hexagonal ScMoC₂ (P6₃/mmc, No. 194), (112̄0) slab, 6.2 Å thin film
functional: r2SCAN+rVV10
work function: 3.8 eV

A15 Ti₃Ir, substitutional Au on the Ir site, 1 out of 8
functional: DFT-r2SCAN
density of states within about 0.4 eV of the Fermi level: 1.228 states/eV per atom

Ni3Si4 (R-3m), (11-20) surface, 5.4 Å film
functional: DFT-PBEsol
surface energy: 1.8 J/m²

HfNb2WN4 (P-6m2), neutral W vacancy, 32-atom cell, from the pure elements
functional: AM05
remark: doubtful: it includes the strain energy of another functional's geometry
defect formation energy: -0.5 eV

rhombohedral CaMg₃C₄O₁₂ (R32, No. 155), substitutional Se on the O site (site 2 of 3), 1 out of 24
functional: DFT (LDA)
calculated widest gap near the Fermi level: 2.991 eV
calculated gap between filled and empty levels: 2.991 eV

tetragonal In₂AlPAs₂ (I4̄m2, No. 119), (100) slab, 6.2 Å thin film
functional: DFT-HSE06
electron affinity: 4.5 eV

rhombohedral In₂AlN₃ (R3, No. 146), substitutional C on the N site (site 2 of 4), 1 out of 24
functional: DFT-r2SCAN
substitution energy: 3.8 eV

1T-HfTe2 (P-3m1), Sn substituting for Te, 1 in 18
functional: r2SCAN+D3(BJ)
lattice constant a: 3.939 Å
lattice constant c: 6.686 Å
mean distance from the doped site to its 3 nearest neighbours: 2.975 Å
change in volume per atom: -2.281 %

LuPtAl (Pnma), neutral C interstitial, 24-atom cell, from the pure elements
functional: DFT-PBEsol
defect formation energy: 1.4 eV

tetragonal Sr₂Ti₂AsSbOF₂ (I4mm, No. 107)
functional: DFT-r2SCAN
lattice constant a: 4.072 Å
lattice constant c: 20.23 Å

β-ZrSi (Cmcm), Zn substituting for Si, 1 in 12
functional: r2SCAN+SOC
substitution energy: 0.8 eV

Sn₃S₄Se₂, neutral Se vacancy defect in a sheet, 27 atoms per supercell
functional: DFT (LDA)
calculated widest gap near the Fermi level: 0.700 eV
calculated gap between filled and empty levels: 0.700 eV

cubic ScAu₂Al (Fm3̄m, No. 225), (110) slab, 9.2 Å thin film
functional: r2SCAN+D3(BJ)
surface energy: 1.5 J/m²

Sc₂ZrNiAu₂Al₃, slab model of the (010) surface, thickness ≈ 12 Å, indexed as {10-10} in the underlying hexagonal cell, Cu substituted for the outermost Au
functional: DFT-PBEsol
calculated band gap: 0.0 eV

trigonal Ag₈Cu (P3̄1m, No. 162), (0001) slab, 6.9 Å thin film
functional: BEEF-vdW
remark: doubtful
work function: 4.6 eV

orthorhombic Ir₂₇AuRh₄ (Cmmm, No. 65)
functional: vdW-DF
density of states within about 0.4 eV of the Fermi level: 1.016 states/eV per atom

monoclinic CuZnP₂O₇ (C2, No. 5), neutral Cu interstitial, 33 atoms per supercell
functional: DFT-r2SCAN
largest shift of a host atom: 0.618 Å

monoclinic Fr₃Y₂LuS₆ (C2/m, No. 12)
functional: DFT-PBEsol
static permittivity: 14

tetragonal CaPtSiGe₂ (I4mm, No. 107), substitutional Cd on the Ca site, 1 out of 5
functional: r2SCAN+SOC
substitution energy: 3.3 eV

tetragonal Mn₃Co₅Ni₂ (P4mm, No. 99)
functional: PET-OMat-S (machine-learned potential)
remark: not the ground state
elastic constant C44: 143.7 GPa
Poisson's ratio (Hill average): 0.144

monoclinic CsKNa₂Te₂ (C2/m, No. 12), substitutional Pb on the Na site, 1 out of 8
functional: DFT-r2SCAN
calculated gap between filled and empty levels: 1.032 eV

monoclinic K₂S₂O₅ (P2₁/m, No. 11), substitutional N on the O site (site 1 of 3), 1 out of 20
functional: DFT-PBEsol
substitution energy: 4.3 eV

tetragonal RbK₂H₂F (I4/mmm, No. 139), (001) slab, 8.4 Å thin film
functional: DFT-PBEsol
surface energy: 0.2 J/m²

tetragonal Hf₂TiZrO₈ (I4̄, No. 82)
functional: DFT-HSE06
calculated band gap: 5.1 eV